Computed values

| compound | symmetry | system | functional | remark | result |
|---|---|---|---|---|---|
| cubic Nb | Im-3m, cubic | Ag in solid solution | RPBE on r2SCAN geometries | the same calculation in r2SCAN missed its lab check on differences between solutes | equilibrium activation energy of diffusion by vacancies, from its most stable site 3.19 eV |
| cubic zinc-blende GaN with 16.7% of the cations substituted by Zn and 16.7% by Sn | - | σ = 0, single SQS configuration, Ga32Zn8Sn8N48 | r²SCAN | not checked against measurements | energy relative to the wurtzite phase -7.6 meV per formula unit |
| Ru(C6H6)(chd) adsorbed on Al-terminated RuAl(100) precovered with 22.3 Ru per nm² | - | 1.61 nm² cell, chd: 1,3-cyclohexadiene | optB88-vdW//rev-vdW-DF2 | the same calculation in rev-vdW-DF2 missed its lab check on clean surfaces; the surface itself rearranges; an adsorbate's ring lies on the surface, and has nearly left its metal; it may split as it lands; the search may have missed a lower arrangement of the layer; it binds differently on the clean surface | change in adsorption energy from the clean surface (positive if weaker) -5.89 eV |
| non-crystalline In–Ga–Zn oxide with [In]:[Ga]:[Zn] = 2:1:1 | - | O atom (bonded to 3 In and 1 Ga; 3.79 Å from the defect) at interstitial H (charge +1; as a hydroxyl; nearest metals In at 2.5 Å, In at 2.5 Å, Ga at 2.5 Å, Ga at 2.5 Å and In at 2.9 Å) | LAK on r2SCAN geometries | such values missed their lab check; a learned potential made the glass | quadrupole coupling C_Q of ¹⁷O 2.62 MHz |
| P on S's site in free-standing monolayer MoS2 (2H) under 2% biaxial tension | - | - | HSE06 | - | most stable charge with Fermi level in mid gap -1 e; highest stable charge 0.00 e; lowest stable charge -1 e |
| (10-10)-oriented GaN whose outermost Ga atoms each carry one NH2 and whose outermost N atoms each carry one H | - | O atom (bonded to N and Ga of the surface; accepting an H bond from N) of reacted atomic O (turned into H2NO (with NH2 from the slab, on Ga)), coverage = 1.01/nm2 | PBEsol ΔSCF on r2SCAN+rVV10 geometries | its lab check passed, but had no case like this; other products may be lower | core-level O 1s binding energy (from the vacuum level of the adsorbate-free surface, calibrated to one measured line) 535.83 eV |
| low-density amorphous structure of InGaZnO4 at 4.75 grams per cubic centimetre | - | O vacancy holding one H (charge 0; as H on metal; the missing O was bonded to 2 In and 1 Ga; nearest metals Ga at 1.8 Å, In at 2.3 Å, Zn at 2.9 Å, In at 3.0 Å and Ga at 3.1 Å) | HSE06 on r2SCAN geometries | not checked against measurements; a learned potential made the glass; this form is never the stable one in HSE06 | standard deviation of the whole ESR pattern from In, Ga and H hyperfine splittings 776.2 mT; standard deviation of the whole ESR pattern from In, Ga and H hyperfine splittings (without the nucleus that adds most) 21.6 mT; participation ratio of the spin (as a share of a cell of about 170 atoms) 0.017 |
| monoclinic HfO2 | P21/c | In on Hf's site next to S on O's site, in its lowest form at each charge | DD-r2SCAN | not checked against measurements | lowest principal value of the elastic dipole (positive if it expands the crystal) (charge -1, Fermi level at the valence band top) 2.6 eV; middle principal value of the elastic dipole (positive if it expands the crystal) (charge -1, Fermi level at the valence band top) 19.0 eV; highest principal value of the elastic dipole (positive if it expands the crystal) (charge -1, Fermi level at the valence band top) 23.8 eV |
| polar orthorhombic (Pca21) Hf0.5Zr0.5O2 with Ca on 6.25% of the cation sites and Ta on 12.5% of the cation sites | - | stress-free, one quasi-random Hf13Zr13Ta4Ca2O64 cell | r2SCAN+rVV10 | - | effective coordination number of Ta 6.5; mean bond length of Ta 2.043 Å; effective coordination number of Hf 6.7; mean bond length of Hf 2.129 Å; effective coordination number of Zr 6.6; mean bond length of Zr 2.140 Å |
| the reaction HCl* → Cl* + H* on Si-terminated PtSi(011) (axes b < a < c) precovered with 10.1 F per nm² | - | 1.58 nm² cell | RPBE//rev-vdW-DF2 | the layer has a lower arrangement that the search missed; the barrier may be far too high, as the path may not begin at the reactant's lowest pose; the surface itself rearranges; counts from the reactant's rearranged layer; the top may be too high, as its layer is in a higher form than the reactant's; may include a further rebuilding of the surface; the saddle is mainly another motion than the bond's breaking | energy of the transition state relative to the gas-phase reactant 1.02 eV; energy of the transition state less that on the clean surface, both relative to the gas 0.82 eV |
| anion-doped polar o-ZrO2 with 1.56% of the anion sites occupied by C and 1.56% of the O sites vacant as charge compensation | - | fully relaxed Zr32CO62 supercell, single-domain, x_1 along the long axis and x_3 along P, with P referenced to fluorite | HSE06 | not checked against measurements | elastic constant C11 341 GPa; elastic constant C22 414 GPa; elastic constant C33 414 GPa; elastic constant C23 137 GPa; elastic constant C13 104 GPa; elastic constant C12 133 GPa |
| hydroxylated m-ZrO2(-111) slab with 4.5 bridge-bonded OH per nm² of surface | - | surface Zr atom (bonded to 6 O and H; 1.3 Å below the adsorbate-free surface's top heavy atom) beside the adsorbed product of the step O-H* + SiH2Cl2 → O-SiH2Cl* + HCl, coverage = 0.75/nm2 | r2SCAN ΔSCF on r2SCAN+rVV10 geometries | its lab check passed, but had no case like this; the product may have lower forms; less sure for a transition metal in a compound | core-level Zr 3d5/2 binding-energy shift (relative to the substrate's own line) 0.12 eV; initial-state part of the Zr 3d5/2 shift (relative to the substrate's own line) 0.07 eV; final-state (screening) part of the Zr 3d5/2 shift (relative to the substrate's own line) 0.05 eV |